HSE06+D3 run on Rb2(NO2)Br (space group Pbca) finished: formation energy = -1.3 eV atom⁻¹